Computed values

[transition-state theory on ωB97M-V//r2SCAN+rVV10] a-SiO2 slab with 4.1 surface OH per nm², diethyl sulfide adsorbed, 1.45 nm² surface unit cell (remark: not checked against measurements; one patch of a glass that a learned potential made; the slab has a lower form): Arrhenius activation energy of molecular desorption (250 °C) = 0.84 eV, log10 of the rate constant of molecular desorption in s⁻¹ (150 °C) = 6.0, log10 of the rate constant of molecular desorption in s⁻¹ (250 °C) = 7.9, log10 of the rate constant of molecular desorption in s⁻¹ (350 °C) = 9.2, log10 of the rate constant of molecular desorption in s⁻¹ (450 °C) = 10.1
[transition-state theory on HSE06-D3(BJ)//r2SCAN+rVV10] amorphous Si3N4 with 4.3 NH2 and 4.3 NH per nm², Mo(CO)6 adsorbed on a full inhibitor layer of butanoic acid (bound by nPrCOOH + NH2* → C4H7O2* + NH3; 4.3 per nm²), 1.16 nm² cell (remark: not checked against measurements; one patch of a glass that a learned potential made; the slab has a lower form; with estimated vibrations): Arrhenius activation energy of molecular desorption (250 °C) = 0.41 eV, log10 of the rate constant of molecular desorption in s⁻¹ (150 °C) = 11.5, log10 of the rate constant of molecular desorption in s⁻¹ (250 °C) = 12.5, log10 of the rate constant of molecular desorption in s⁻¹ (350 °C) = 13.1